AlF(N(CH3)2)3 adsorbed on the Al termination of γ-TiAl(110) | RPBE//rev-vdW-DF2 (remark: the same calculation in rev-vdW-DF2 missed its lab check) | formation energy (against Al(s), CH4(g), NH3(g), HF(g) and H2(g)) 4.12 eV